{"formula": "a-InGaZnO4 (low density, 4.75 g/cc)", "case": "O atom (bonded to 2 In and 1 Ga; to 1 In, 1 Ga and 1 Zn without the defect; 3.41 Å from the defect) at an O vacancy holding one H (charge -1; as H on metal; the missing O was bonded to 1 In, 1 Ga and 1 Zn; nearest metals Zn at 1.6 Å, Ga at 2.0 Å, In at 2.5 Å, Ga at 3.2 Å and Zn at 3.7 Å)", "xc": "DFT-r2SCAN", "remark": "not checked against measurements; a learned potential made the glass; metals trap two of the electrons, and in HSE06 such forms are almost never as stable as charge +1; without the cell's charged background, about 0.2 eV higher per unit of positive charge; with the core hole its sign may differ", "O 1s XPS binding energy shift (initial-state approximation) referenced to the mean of all O sites in the defect-free film [eV]": -0.34, "initial-state contribution to the O 1s binding energy shift, referenced to the same atom with no defect present [eV]": -0.38}